DFT results

* tungsten substituting for aluminum at the Σ7 (321)[$\bar{1}$11] symmetric tilt grain boundary in CsCl-type RuAl, one segregated atom for every 1.00 nm² of boundary: GGA-PBEsol (remark: not checked against measurements) segregation energy from a substitutional site in bulk RuAl (negative if bound) (most stable site) 0.20 eV
* P_Al substitutional defect at the coincidence-site interface of RuAl(110) and TiN(111) with N termination of TiN, solute coverage 1 atom per 1.64 nm², 13:21 coincidence cell, 11.3° rotation, TiN strained 1.7% and -1.2%: r²SCAN (remark: not checked against measurements; an idealized interface, with no sites tried inside the TiN) segregation energy from a substitutional site in bulk RuAl (negative if bound) (most stable site) 0.03 eV
* W substituting for Ru at the coincidence interface of RuAl(110) with Si-terminated 3C-SiC(111), substituting for Ru 3.4 Å from the interface plane, one solute atom per 1.64 nm², matched at 13:20 surface cells, rotated by 16.1°, SiC strained by 0.8% and -1.3%: r²SCAN (remark: not checked against measurements; an idealized interface, with no sites tried inside the SiC; the host has moments that may be an artifact) segregation energy from a substitutional site in bulk RuAl (negative if bound) -0.04 eV
* W substituting for Al at the metastable form of the coincidence interface of RuAl(110) with O-terminated α-quartz SiO2(0001), substituting on the most open Al site, one solute atom per 1.26 nm², matched at 10:6 surface cells, rotated by 0°, SiO2 strained by 1.1% and -1%: r²SCAN (remark: not checked against measurements; an idealized interface, with no sites tried inside the SiO2; the partner has distorted; the clean interface may be only metastable; may not be fully relaxed; the host has moments that may be an artifact; the interface was relaxed in a higher electronic state) segregation energy from a substitutional site in bulk RuAl (negative if bound) 0.86 eV
* Mn substituting for Al at the coincidence interface of RuAl(110) with Ta-terminated WC-type TaN(0001), solute substitution for Al at a distance of 1.2 Å from the interface plane, one solute per 1.51 nm², 6:10 surface-cell coincidence, 24.7° rotation, strain on TaN 1.6% and -0.5%: r²SCAN (remark: not checked against measurements; an idealized interface, with no sites tried inside the TaN) segregation energy from a substitutional site in bulk RuAl (negative if bound) 0.05 eV